Calculated properties

HCOOH(ads) → CHOH(ads) + O(ads) on Ru(0001) with 1.3 nm⁻² of preadsorbed hexafluoroacetylacetonate, 1.59 nm² cell, hfac: hexafluoroacetylacetonate
functional: harmonic transition-state theory on optB88-vdW//rev-vdW-DF2
remark: the same calculation in rev-vdW-DF2 missed its lab check on clean surfaces' barriers; an adsorbed state may be short-lived
log10 of the forward rate coefficient in s⁻¹ at 200 °C: 2.3
log10 of the forward rate coefficient in s⁻¹ at 300 °C: 4.0
log10 of the forward rate coefficient in s⁻¹ at 400 °C: 5.2

H$_{2}$(a) → 2 H(a) over Ir(111) predosed with I to 5.8 atoms/nm², in-plane cell area 1.03 nm²
functional: harmonic transition-state theory on rev-vdW-DF2
remark: this method missed its lab check on clean surfaces' barriers; an adsorbed state may be short-lived; only a state on top of the layer, and a chemisorbed one may have been missed; no saddle, as the path falls straight to the products
log10 of the forward rate coefficient in s⁻¹ at 200 °C: 11.2
log10 of the forward rate coefficient in s⁻¹ at 300 °C: 11.1
log10 of the forward rate coefficient in s⁻¹ at 400 °C: 11.0